Computed values

Compound; System; Functional; Remark; Result
low-cristobalite SiO₂ (101) facet terminated by single silanols at 4.9/nm²; "O atom (in C2H7HfO3Zn; bonded to H, Hf and Zn) of the adsorbed product of the step Hf-O-H* + ZnEt2 → Hf-O-ZnEt* + C2H6 (earlier: HfCl4 binds at O-H and loses Cl as HCl, then H2O replaces the grafted group's Cl with OH, releasing HCl (three times)), coverage 0.61 per nm²"; r2SCAN+rVV10; the product may have lower forms; "r(O-H) 0.96 Å; r(O-Hf) 2.00 Å; r(O-Zn) 2.27 Å; vertical offset Δz from the highest non-H atom of the pre-adsorption surface 2.5 Å"
hydroxylated α-Al2O3(0001), with 15.3 bridging OH per nm²; "O atom (in C2H7OSi; bonded to H and Si; accepting an H bond from O, donating an H bond to O) of the adsorbed product of the step O-SiMe2(NMe2)* + H2O → O-SiMe2(OH)* + HNMe2 (earlier: SiMe2(NMe2)2 binds at O-H and loses NMe2 as HNMe2), coverage 0.73 per nm²"; r2SCAN+rVV10; the product may have lower forms; "r(O-H) 0.98 Å; r(O-Si) 1.66 Å; H···acceptor distance of the hydrogen bond accepted from O 1.80 Å; H···acceptor distance of the hydrogen bond donated to O 1.83 Å; vertical offset Δz from the highest non-H atom of the pre-adsorption surface 2.2 Å"
hydroxylated monoclinic HfO2(-111), with 2.3 terminal OH and 2.3 bridging OH per nm²; "surface O atom (bonded to 2 H and Hf; donating an H bond to Cl; 0.2 Å above the adsorbate-free surface's top heavy atom) beside reacted Si2Cl6 (split into Cl5Si2 (on Hf and O) and Cl (on Hf)), coverage 0.76 per nm²"; r2SCAN+rVV10; other products may be lower; "r(O-H) 0.97 Å; r(O-Hf) 2.24 Å; H···acceptor distance of the hydrogen bond donated to Cl 2.18 Å"
Si(100)-(2×1), with one Cl on each dimer atom; "O atom (in CH2O2; bonded to H and C) of reacted HCOOH (inserted into a surface Si-Si bond), coverage 0.85 per nm²"; r2SCAN+rVV10; other products may be lower; "r(O-H) 0.97 Å; r(O-C) 1.40 Å; vertical offset Δz from the highest non-H atom of the pre-adsorption surface -0.3 Å"
clean amorphous InGaZnO₄ surface; "surface O atom (bonded to H and 2 Ga; 0.4 Å below the adsorbate-free surface's top heavy atom) beside reacted H2S (split into SH (on Zn) and H (on O)), coverage 0.86 per nm²"; r2SCAN+rVV10; "one small patch, and a learned potential made the glass; other products may be lower"; "r(O-H) 0.96 Å; d_min(O–Ga) 1.94 Å; d_max(O–Ga) 1.96 Å"
hydroxylated monoclinic ZrO₂(-111) surface (4.5 bridging OH/nm²); "O atom (bonded to H and C, and to Zr of the surface; donating an H bond to O) of intact adsorbed acetylacetone (enol), coverage 0.75 per nm²"; r2SCAN+rVV10; "at best metastable, as a reacted form is lower; a bond of the surface opens"; "r(O-H) 1.03 Å; r(O-C) 1.36 Å; bond length between adsorbate O and surface Zr 2.48 Å; H···acceptor distance of the hydrogen bond donated to O 1.50 Å; vertical offset Δz from the highest non-H atom of the pre-adsorption surface 0.8 Å"